* Zr₂CoP [#59]: r²SCAN largest local moment 0.77 μ_B, magnetisation μ_0M 0.00 T, absolute value of the spin polarization at E_F 0.0 %, magnetic energy difference ΔE = E_other − E_FM (lowest-energy other order) -13 meV per magnetic atom
* K₂TiNiH₆ [#123]: r²SCAN+rVV10 (remark: the magnetic order is undecided) largest local moment 0.50 μ_B, magnetisation μ_0M 0.11 T, absolute value of the spin polarization at E_F 32 %, magnetic energy difference ΔE = E_other − E_FM (lowest-energy other order) 3 meV per magnetic atom
* TcMnAs [#189]: r²SCAN largest local moment 3.83 μ_B, magnetisation μ_0M 1.02 T, absolute value of the spin polarization at E_F 75 %, magnetic energy difference ΔE = E_other − E_FM (lowest-energy other order) 49 meV per magnetic atom
* BaCuGa [#187]: r²SCAN largest local moment 0.10 μ_B, magnetisation μ_0M 0.09 T, absolute value of the spin polarization at E_F 3 %